Rb2NbCl4Br2 (I4/mmm) / PBEsol / volume per atom 29 Å³ per atom
CuGe3Pt4Y2 (P-4m2), neutral Pt_i, 30-atom cell / HSE06 / density of states N(E) averaged over approximately EF ± 0.4 eV 0.326 states/eV per atom
La4IrPdTe2 (P2/m), neutral Te vacancy (site 1 of 2), 32-atom cell / r²SCAN+SOC / density of states N(E) averaged over approximately EF ± 0.4 eV 0.638 states/eV per atom
Cu3Sn (I4/mmm), Au substituting for Cu (site 2 of 2), 1 in 24 / MACE-MPA-0 (machine-learned potential) / substitution energy E_sub 0.0 eV
Co3Ga2Al (P4/mmm), neutral N interstitial, 24-atom cell / PBEsol+DMFT / largest long-lived d-shell local moment in the paramagnetic state 0.326 Bohr magnetons / maximum instantaneous local moment of a d shell 1.398 Bohr magnetons
RuTi2 (I4/mmm), vanadium at the Ti position, 1 in 18 / r²SCAN+SOC / substitution energy E_sub 0.2 eV
Tl2MnSnCl6 (R-3), (11-20) surface, 14.8 Å film / r2SCAN (remark: not the ground state; doubtful: the result may have an error that comes from the set-up or the analysis) / largest atomic spin magnetic moment 4.502 Bohr magnetons
RhV7 (I4/mmm), (100) face, 10.4 Å film / r2SCAN / mean NN distance 2.499 Å / film thickness (nucleus to nucleus) 8.396 Å / shortest interatomic distance d_min 2.427 Å
BNi2Pd (Cmcm), (001) face, 10.0 Å film / PBEsol / work function φ 4.3 eV
Ag4As3SbSr2 (C222), Sn_As (8-fold site), 1 in 9 / PBEsol / substitution energy E_sub 0.0 eV
Ge5Sn (C2221), N_Ge (site 2 of 4), 1 in 20 / HSE06 (remark: doubtful: it includes the strain energy of another functional's geometry) / substitution energy E_sub 2.7 eV
TaMo2RuGe8 (Pm), neutral Ge vacancy (site 4 of 8), 24-atom cell / HSE06 / density of states N(E) averaged over approximately EF ± 0.4 eV 0.298 states/eV per atom
AuCuGa2La (Cmme), Li_Au, 1 in 6 / r2SCAN / unit-cell parameter a 6.142 Å / cell length b 6.197 Å / cell parameter along the c axis 10.21 Å / ⟨d⟩ from the doped site to its 4 NNs 2.657 Å / ΔV_atom/V_atom -0.253 %
GeSn2Te4 (P-1), Bi_Sn, 1 in 10 / HSE06 / substitution energy E_sub 0.0 eV
Al2Au2Y (I4/mmm), (100) face, 8.2 Å film / TM / work function φ 4.2 eV
BaGaPd (P63/mmc), Sr_Ba, 12.5% Sr / PBEsol / density of states N(E) averaged over approximately EF ± 0.4 eV 0.741 states/eV per atom
scandium niobate (Pnc2), Sb_Nb, 1 in 8 / PET-OMat-S+D3(BJ) (machine-learned potential) / substitution energy E_sub 3.8 eV
Ga2InSb3 (Cmc21), (110) face, 8.6 Å film / HISS / E_vac − E_VBM 5.3 eV
AuCoIn2Sb2 (R-3m), (11-20) face, 4.4 Å film / r2SCAN / E_surf 0.7 J/m²
Hf3S7SeZr (Pm) / r²SCANh / calculated widest band gap in the vicinity of the Fermi level 1.650 eV / calculated gap between the highest occupied and lowest unoccupied levels 1.650 eV
Cu5Pt (P4/mmm) / PBEsol / volume per atom 12 Å³ per atom
Ca6Se8Y (Fm-3m), neutral H_i, 30-atom cell, from the pure elements / MS1 (remark: doubtful: it includes the strain energy of another functional's geometry) / ΔEf -0.5 eV
BaNiO3 (P63mc) / r2SCAN (remark: doubtful) / calculated widest band gap in the vicinity of the Fermi level 1.663 eV / calculated gap between the highest occupied and lowest unoccupied levels 1.663 eV
InGaAl2P4 (I-42m), neutral P vacancy, 40-atom cell, from the pure elements / MS-B86bl (remark: doubtful: it includes the strain energy of another functional's geometry) / ΔEf 3.7 eV
CHf5N4 (I4/mmm), neutral Vac_Hf (next to 1 C and 5 N), 50-atom cell / HISS / density of states N(E) averaged over approximately EF ± 0.4 eV 0.198 states/eV per atom
CuTaZn2 (P4/mmm), (110) face, 7.9 Å film / MS1 / density of states N(E) averaged over approximately EF ± 0.2 eV 0.442 states/eV per atom
CaSn2Te3 (Immm), (100) face, 11.2 Å film / HSE06 / calculated bandgap energy 0.7 eV
CuAgHgSiSe2Te2 (Aem2) / PBEsol / median of the energy distribution of optical transitions 2.900 eV
AuCaZn3 (Cmcm), (110) face, 15.3 Å film / PBEsol / E_surf 0.9 J/m²
MgZrAl, (10-10) film, about 14 Å thick (on the ordered crystal's own axes), with Si for the outermost Al / PBEsol / work function φ 3.9 eV
CdNa2STe (P3m1), (11-20) face, 4.6 Å film / HSE06 / conduction band minimum below the vacuum level 2.1 eV
Ga2PSb, film, in (010) orientation,, about 7 Å thick ({11-20} on the underlying hexagonal axes) / MGGAC (remark: doubtful) / density of states N(E) averaged over approximately EF ± 0.2 eV 0.366 states/eV per atom